Calculated properties

1. Mg$_2$RuGa$_3$ [R-3m]: HSE12 near-Fermi-level density of states (DOS, window half-width ≈ 0.2 eV) 0.255 states/eV per atom
2. CaZn$_2$AlSi [I-4m2]: DFT (PBEsol) near-Fermi-level density of states (DOS, window half-width ≈ 0.2 eV) 0.183 states/eV per atom, intraband plasma frequency ω$_p$ (isotropic average) 4.940 eV, basal-plane Drude plasma energy ħω_p 5.907 eV, c-axis Drude plasma frequency 1.849 eV, directionally averaged resistivity–mean free path product 20.68 10⁻¹⁶ Ω m², basal-plane resistivity scaling figure of merit (ρ$_{0λ}$) 14.59 10⁻¹⁶ Ω m²
3. ScZr2 [I4/mmm]: DFT (r2SCAN) near-Fermi-level density of states (DOS, window half-width ≈ 0.2 eV) 1.571 states/eV per atom, intraband plasma frequency ω$_p$ (isotropic average) 3.862 eV, basal-plane Drude plasma energy ħω_p 4.007 eV, c-axis Drude plasma frequency 3.554 eV, directionally averaged resistivity–mean free path product 9.957 10⁻¹⁶ Ω m², basal-plane resistivity scaling figure of merit (ρ$_{0λ}$) 9.172 10⁻¹⁶ Ω m²
4. TiAgB [Cmcm], biaxial ε$_∥$ = +2.4%, (100) plane: TM near-Fermi-level density of states (DOS, window half-width ≈ 0.2 eV) 0.444 states/eV per atom, strain energy 10.42 meV per atom, average of the two in-plane principal stresses (tension taken as positive) 5.660 GPa
5. rock-salt NbC [Fm-3m], +1% biaxial strain in the (110) plane: DFT (PBEsol) near-Fermi-level density of states (DOS, window half-width ≈ 0.2 eV) 0.365 states/eV per atom, mean magnitude of the group velocity on the Fermi surface 8.043 10⁵ m/s, intraband plasma frequency ω$_p$ (isotropic average) 7.467 eV, directionally averaged resistivity–mean free path product 7.210 10⁻¹⁶ Ω m², strain energy 4.354 meV per atom, average of the two in-plane principal stresses (tension taken as positive) 6.193 GPa
6. Mg3Pt3Ge [R-3m]: hybrid DFT (HSE06) near-Fermi-level density of states (DOS, window half-width ≈ 0.2 eV) 0.307 states/eV per atom
7. Pd$_4$AuSn [C2/m], +1.5% strain applied along the [001] axis: r²SCAN+SOC near-Fermi-level density of states (DOS, window half-width ≈ 0.2 eV) 0.379 states/eV per atom, strain energy 0.986 meV per atom, tension-positive uniaxial stress 1.257 GPa
8. ZrTiAg2Cu2In2 [P-4m2], on the lattice of ZrTiPd2Cu2In2: hybrid DFT (HSE06) near-Fermi-level density of states (DOS, window half-width ≈ 0.2 eV) 0.386 states/eV per atom
9. LaYGaZn [F-43m]: DFT (LDA) near-Fermi-level density of states (DOS, window half-width ≈ 0.2 eV) 0.899 states/eV per atom, mean magnitude of the group velocity on the Fermi surface 2.582 10⁵ m/s
10. TiSn [P6$_3$/mmc]: rVV10 near-Fermi-level density of states (DOS, window half-width ≈ 0.2 eV) 0.646 states/eV per atom, mean magnitude of the group velocity on the Fermi surface 2.794 10⁵ m/s
11. W2V3C5 [P-6m2]: r²SCAN+rVV10 near-Fermi-level density of states (DOS, window half-width ≈ 0.2 eV) 0.674 states/eV per atom
12. Sc$_2$SnC [R-3m]: DFT (PBEsol) near-Fermi-level density of states (DOS, window half-width ≈ 0.2 eV) 0.384 states/eV per atom, mean magnitude of the group velocity on the Fermi surface 5.122 10⁵ m/s, shear modulus (VRH average) 64.41 GPa, modulus of elasticity (Hill average) 158.8 GPa, elastic stiffness constant C$_{11}$ 203.8 GPa, elastic stiffness constant C$_{12}$ 60.11 GPa